{"formula": "InPS₃", "sg": "Immm", "xc": "PBEsol", "remark": "doubtful: two programs disagree under PBEsol", "electron effective mass [m₀]": 0.52}